{"formula": "tetragonal ordered Rb0.5K0.5Cl", "sg": "P4/mmm", "case": "ε_[001] = -2.4%, uniaxial", "xc": "PBE", "avg. transverse strain ε_T [%]": 0.273}
{"formula": "tetragonal TiVO4", "sg": "I-4m2", "xc": "RPBE", "remark": "doubtful: it includes the strain energy of another functional's geometry", "structural energy difference relative to the P2 form [meV per atom]": 101.1}
{"formula": "GeSi3", "sg": "R3m", "case": "-0.75% biaxial strain in the (0001) plane", "xc": "PBEsol", "strain along the (0001) plane normal [%]": 0.326}
{"formula": "trigonal ordered Ga0.5Al0.5N", "sg": "P3m1", "case": "ε_biax = -3% in the (0001) plane", "xc": "B3LYP", "calculated min. direct gap [eV]": 4.601}
{"formula": "rutile OsO2", "xc": "PBEsol", "ρ × λ parallel to the c axis [10⁻¹⁶ Ω m²]": 15.77}
{"formula": "Nb2HfMoS4Se4", "case": "sheet", "xc": "SCAN", "remark": "doubtful", "ionisation energy [eV]": 5.97}
{"formula": "Fe2Pt3Ni", "sg": "P2/m", "case": "+4.5% shear strain between [001] and [010]", "xc": "PBE", "N(E) within ~0.2 eV of E_F [states/eV per atom]": 0.960, "spin polarisation near the Fermi level [%]": -54.80, "maximum atom-resolved spin moment [μB]": 2.998, "strain energy [meV per atom]": 6.207, "shear stress σ_s [GPa]": 3.177}
{"formula": "zinc-blende HfC", "sg": "F-43m", "xc": "PET-OMAD-S (machine-learned potential)", "E_form [eV atom⁻¹]": -0.24, "experiment": "HfC (Fm-3m): formation enthalpy -218.8 kJ/mol, or -1.134 eV/atom"}